DFT results

According to HSE12, the BaCl4Zn (001) surface (Pbcn, No. 60) (6.8 Å thick layer) has a calculated lowest direct band-gap energy E_dir of 6.651 eV. At the HSE06 level, the BeNaSb (11-20) surface (P6_3/mmc, No. 194) (4.1 Å thick layer) shows a calculated electronic band gap of 2.21 eV. According to PBEsol, BaCuGa3 (I4mm, No. 107) has a bulk modulus K of 61 GPa. At the PBEsol level, Ti2GeN (P63/mmc) shows a DOS within ~0.4 eV of EF of 0.512 states/eV per atom, a Hill-averaged shear modulus GH of 97.22 GPa, a VRH Young's modulus of 247.4 GPa, a C11 of 273.6 GPa, a C12 of 123.5 GPa and a C13 of 130.9 GPa. According to PBEsol, the ordered Sn0.5Ge0.25Si0.25 (010) surface (P2_1/m, No. 11) (d_slab = 4.3 Å, hydrogen termination) has an electron affinity (EA) of 3.21 eV. According to MEAM (force field), the Co7Mn3 (101) surface (P4/mmm, No. 123) (9.6 Å thick layer) (remark: not the ground state) has a surface energy σ of 1.90 J/m². At the PET-MAD-S 1.6 (machine-learned potential) level, the (100) surface of TaRh2Zn (I4/mmm) (4.1 Å film) shows a surface energy σ of 2.18 J/m². According to PBEsol+U, ilmenite NiO3Ti (remark: not the ground state) has a largest local magnetic moment (spin contribution) of 1.791 μ_B. As measured, NiO3Ti (R-3) has an ordered moment of 2.25 μB (ilmenite, for Ni). According to PBEsol, the Pt4Rh5 (001) surface (I4/mmm, No. 139) (5.8 Å thick layer) (remark: doubtful) has a DOS within ~0.2 eV of EF of 1.802 states/eV per atom. According to PBEsol, the InLi2Mg (110) surface (Fm-3m, No. 225) (9.4 Å thick layer) has a DOS within ~0.2 eV of EF of 0.457 states/eV per atom. According to r2SCAN, yttrium incorporated on the gadolinium sublattice (Y_{Gd}) in AgGdSi (P-62m, No. 189) (substituted fraction x = 1/9) has a DOS within ~0.4 eV of EF of 0.193 states/eV per atom, a spin polarization near EF of 3.32 %, a net spin magnetization integrated over the cell of 56.5 μ_B and a largest local magnetic moment (spin contribution) of 7.104 μ_B. According to PBEsol, a neutral titanium antisite on the palladium site (Ti_{Pd}) (next to 4 Pd and 8 Ti) in AgPd3Ti2 (P4/mmm, No. 123) (24-atom cell, μi = μi(pure element)) has a formation energy E_f of 1.49 eV. At the HISS level, NbVCo2 (P4/mmm) shows a calculated electronic band gap of 0.00 eV. According to HSE06, the (001) surface of MgLa2 (Cmcm) (5.7 Å film) (remark: doubtful: the cells may differ in a second way, such as a distortion that only some of them made, so their differences needn't come from the stated change) has a DOS within ~0.2 eV of EF of 1.011 states/eV per atom. According to r2SCAN, the (010) surface of ZrMnGe (Pnma) (7.4 Å film) has a net magnetization of 0.96 μB per atom. At the LDA level, a neutral H interstitial in K2Mo3As3 (P-6m2) (32-atom cell, from the pure elements) (remark: doubtful: it includes the strain energy of another functional's geometry) shows a formation energy E_f of -1.09 eV. At the PBEsol level, sulfur incorporated on the chlorine sublattice (S_{Cl}) in Bi2ClO4Sm (P4/mmm, No. 123) (substituted fraction x = 1/4) shows a lattice parameter a of 3.853 Å, a c-axis length of 8.817 Å, a mean distance between the dopant and its 20 nearest neighbours of 3.506 Å and a change in cell volume per atom of -1.999 %. According to PBEsol, the AuNiPdTi (100) surface (I-4m2, No. 119) (5.8 Å thick layer) has a workfunction of 4.54 eV. According to LDA, the In5Ni2Zr (100) surface (I4/mmm, No. 139) (4.3 Å thick layer) has a DOS within ~0.2 eV of EF of 0.878 states/eV per atom. According to HSE06, selenium incorporated on the bismuth sublattice (Se_{Bi}) in BiCsNaTl (R3m, No. 160) (substituted fraction x = 1/8) has a calculated largest Eg near the Fermi energy of 0.330 eV, a calculated energy gap between occupied and unoccupied states of 0.330 eV, a net spin magnetization integrated over the cell of 1 μ_B and a largest local magnetic moment (spin contribution) of 0.116 μ_B. At the LDA level, Cl substituting for C (site 3 of 3) in Ta4Nb2C5 (C2/m) (6.67% Cl) shows a DOS within ~0.4 eV of EF of 0.342 states/eV per atom. According to WC, LaY5Sb3As3 (Cm) has a DOS within ~0.4 eV of EF of 0.164 states/eV per atom. According to PBEsol, the (010) surface of BaPtAuBi2 (P21/m) (9.8 Å film) has a surface energy σ of 0.64 J/m². According to vdW-DF3-opt2, scandium incorporated on the calcium sublattice (Sc_{Ca}) in CaCsP (P4/nmm, No. 129) (substituted fraction x = 1/8) has a substitution energy of 0.58 eV.